Relaxed structures from a DFT study of these cases:
- Sn in place of one Si atom in the top plane of the Si-terminated hexagonal MoSi2(10-11) surface
- Sn in place of one Si atom 0.6 Å below the Si-terminated hexagonal MoSi2(10-11) surface
- Sn in place of one Si atom 2.7 Å below the Si-terminated hexagonal MoSi2(10-11) surface
- Sn in place of one Si atom 4.5 Å below the Si-terminated hexagonal MoSi2(10-11) surface

They can include metastable forms, forms that only their symmetry keeps from distorting, and reference structures, such as a clean host or a free molecule. Many lattices were held, and may come from another functional. Learned potentials proposed many of the starting structures, and made any amorphous part.

A slab (18 Mo, 39 Si and 1 Sn atoms), relaxed in rev-vdW-DF2 with the first 18 atoms held:
58
Lattice="8.0505 0 0 -2.6412 8.8361 0 0 0 23.8" pbc="T T F"
Si 4.406 2.539 5.5
Si 6.859 3.272 5.518
Si 3.085 6.957 5.5
Si 5.538 7.69 5.518
Si 1.932 0.578 6.096
Si 0.611 4.996 6.096
Mo 4.406 0.114 6.648
Si 6.879 0.835 6.639
Mo 3.085 4.532 6.648
Si 5.559 5.253 6.639
Mo 0.622 2.592 7.217
Mo -0.699 7.01 7.217
Si 3.085 2.107 7.795
Mo 5.548 2.862 7.786
Si 1.764 6.525 7.795
Mo 4.228 7.28 7.786
Si 0.632 0.189 8.338
Si -0.689 4.607 8.338
Si 5.499 0.48 8.893
Si 1.747 4.174 8.875
Si 4.177 4.893 8.897
Si 0.428 8.593 8.87
Si 7.31 2.185 9.502
Si 5.988 6.6 9.498
Si 4.207 2.441 10.05
Si 2.882 6.861 10.047
Mo 1.73 1.72 10.072
Mo 0.407 6.137 10.07
Mo 5.982 4.206 10.613
Mo 4.657 8.63 10.605
Mo 4.185 0.041 11.183
Si 0.397 3.705 11.233
Mo 2.856 4.465 11.191
Si -0.92 8.127 11.208
Si 5.966 1.783 11.75
Si 4.641 6.189 11.734
Si 0.346 1.343 12.332
Si -0.969 5.772 12.316
Si 2.802 2.102 12.381
Si 1.498 6.504 12.384
Si 4.601 3.817 13.015
Si 3.285 8.234 13.017
Mo 7.056 3.32 13.418
Mo 5.729 7.727 13.365
Si 0.148 8.47 13.516
Si 1.467 4.051 13.565
Mo 4.604 1.352 14.037
Mo 3.308 5.784 14.082
Mo 1.452 1.606 14.525
Mo 0.109 6.099 14.528
Si 5.781 5.344 14.726
Si 7.081 0.939 14.782
Si 3.246 3.31 15.169
Si 1.918 7.778 15.153
Si 5.693 2.974 15.732
Si 4.519 7.504 15.731
Si -1.177 8.034 15.731
Sn 0.206 3.664 16.225

A slab (18 Mo, 39 Si and 1 Sn atoms), relaxed in rev-vdW-DF2 with the first 18 atoms held:
58
Lattice="8.0505 0 0 -2.6412 8.8361 0 0 0 23.8" pbc="T T F"
Si 4.406 2.539 5.5
Si 6.859 3.272 5.518
Si 3.085 6.957 5.5
Si 5.538 7.69 5.518
Si 1.932 0.578 6.096
Si 0.611 4.996 6.096
Mo 4.406 0.114 6.648
Si 6.879 0.835 6.639
Mo 3.085 4.532 6.648
Si 5.559 5.253 6.639
Mo 0.622 2.592 7.217
Mo -0.699 7.01 7.217
Si 3.085 2.107 7.795
Mo 5.548 2.862 7.786
Si 1.764 6.525 7.795
Mo 4.228 7.28 7.786
Si 0.632 0.189 8.338
Si -0.689 4.607 8.338
Si 5.496 0.481 8.894
Si 1.749 4.172 8.878
Si 4.177 4.895 8.894
Si 0.427 8.594 8.869
Si 7.311 2.183 9.5
Si 5.988 6.599 9.497
Si 2.881 6.858 10.049
Mo 1.733 1.721 10.076
Si 4.2 2.443 10.058
Mo 0.408 6.135 10.072
Mo 5.977 4.206 10.601
Mo 4.655 8.624 10.605
Mo 4.175 0.042 11.183
Si 0.402 3.709 11.22
Mo 2.863 4.462 11.201
Si -0.923 8.122 11.21
Si 5.952 1.777 11.737
Si 4.645 6.185 11.732
Si 0.338 1.35 12.311
Si -0.975 5.758 12.32
Si 2.804 2.094 12.426
Si 1.48 6.507 12.386
Si 3.274 8.233 13.007
Si 4.567 3.809 13.078
Mo 7.049 3.317 13.361
Mo 5.731 7.723 13.366
Si 0.144 8.478 13.523
Si 1.513 4.039 13.561
Mo 4.639 1.335 14.062
Mo 3.295 5.838 14.066
Mo 1.376 1.611 14.536
Mo 0.097 6.058 14.541
Si 5.756 5.339 14.748
Si 7.08 0.87 14.762
Si 1.9 7.785 15.159
Si 5.893 2.964 15.721
Si 0.106 3.625 15.727
Si 4.517 7.453 15.742
Si -1.188 8.018 15.735
Sn 3.189 3.429 15.766

A slab (18 Mo, 39 Si and 1 Sn atoms), relaxed in rev-vdW-DF2 with the first 18 atoms held:
58
Lattice="8.0505 0 0 -2.6412 8.8361 0 0 0 23.8" pbc="T T F"
Si 4.406 2.539 5.5
Si 6.859 3.272 5.518
Si 3.085 6.957 5.5
Si 5.538 7.69 5.518
Si 1.932 0.578 6.096
Si 0.611 4.996 6.096
Mo 4.406 0.114 6.648
Si 6.879 0.835 6.639
Mo 3.085 4.532 6.648
Si 5.559 5.253 6.639
Mo 0.622 2.592 7.217
Mo -0.699 7.01 7.217
Si 3.085 2.107 7.795
Mo 5.548 2.862 7.786
Si 1.764 6.525 7.795
Mo 4.228 7.28 7.786
Si 0.632 0.189 8.338
Si -0.689 4.607 8.338
Si 5.497 0.478 8.892
Si 1.747 4.172 8.88
Si 4.175 4.903 8.897
Si 0.423 8.594 8.865
Si 7.311 2.182 9.493
Si 5.996 6.602 9.499
Si 4.189 2.449 10.042
Mo 1.725 1.727 10.074
Mo 0.411 6.123 10.073
Si 2.884 6.864 10.066
Mo 5.978 4.204 10.607
Mo 4.683 8.629 10.588
Mo 4.141 0.064 11.156
Si 0.397 3.688 11.222
Mo 2.863 4.463 11.212
Si -0.912 8.111 11.225
Si 5.951 1.824 11.705
Si 4.679 6.171 11.745
Si -0.969 5.733 12.339
Si 0.342 1.326 12.356
Si 2.805 2.09 12.398
Si 1.451 6.441 12.402
Si 4.582 3.823 13.073
Sn 3.303 8.274 13.101
Mo 7.04 3.296 13.4
Mo -2.202 7.687 13.401
Si 1.469 4.035 13.547
Si 0.192 8.475 13.559
Mo 4.551 1.447 14.178
Mo 3.291 5.732 14.157
Mo 1.427 1.635 14.567
Mo 0.111 6.036 14.571
Si 5.769 5.337 14.816
Si 7.089 1.079 15.06
Si 3.184 3.379 15.223
Si 1.792 7.766 15.358
Si 5.798 3.101 15.811
Si 0.141 3.589 15.769
Si 4.522 7.519 15.765
Si -1.172 8.018 15.777

A slab (18 Mo, 39 Si and 1 Sn atoms), relaxed in rev-vdW-DF2 with the first 18 atoms held:
58
Lattice="8.0505 0 0 -2.6412 8.8361 0 0 0 23.8" pbc="T T F"
Si 4.406 2.539 5.5
Si 6.859 3.272 5.518
Si 3.085 6.957 5.5
Si 5.538 7.69 5.518
Si 1.932 0.578 6.096
Si 0.611 4.996 6.096
Mo 4.406 0.114 6.648
Si 6.879 0.835 6.639
Mo 3.085 4.532 6.648
Si 5.559 5.253 6.639
Mo 0.622 2.592 7.217
Mo -0.699 7.01 7.217
Si 3.085 2.107 7.795
Mo 5.548 2.862 7.786
Si 1.764 6.525 7.795
Mo 4.228 7.28 7.786
Si 0.632 0.189 8.338
Si -0.689 4.607 8.338
Si 1.778 4.187 8.85
Si 5.481 0.461 8.899
Si 4.18 4.911 8.893
Si 0.425 8.585 8.881
Si 7.28 2.122 9.457
Si 5.981 6.61 9.512
Mo 1.762 1.664 10.07
Si 4.208 2.429 10.066
Mo 0.407 6.193 10.06
Si 2.886 6.867 10.06
Mo 5.911 4.224 10.607
Mo 4.648 8.627 10.624
Mo 4.185 0.041 11.219
Mo 2.937 4.491 11.206
Si -0.923 8.129 11.234
Sn 0.407 3.708 11.263
Si 5.955 1.783 11.773
Si 4.635 6.222 11.757
Si 0.319 1.262 12.42
Si 2.793 2.087 12.425
Si -1.032 5.79 12.379
Si 1.483 6.499 12.416
Si 4.567 3.817 13.073
Si 3.262 8.232 13.066
Mo 5.718 7.728 13.417
Mo 6.992 3.292 13.491
Si 0.148 8.462 13.568
Si 1.474 4.051 13.742
Mo 4.6 1.353 14.11
Mo 3.282 5.791 14.128
Mo 1.421 1.63 14.61
Mo 0.088 6.056 14.587
Si 5.744 5.32 14.831
Si 7.063 0.924 14.859
Si 1.899 7.768 15.211
Si 3.275 3.315 15.262
Si 5.787 3.039 15.834
Si 4.499 7.47 15.786
Si -1.197 8.018 15.789
Si 0.094 3.578 15.861
